{"compound": "Nb2O(PO4)2", "space_group": "Cmce", "method": "r2SCAN", "distance to the next valence band of its spin [eV]": 0.00}
{"compound": "Ag2UO2(PO4)2", "space_group": "C2/m", "method": "r2SCAN", "distance to the next valence band of its spin [eV]": 0.22}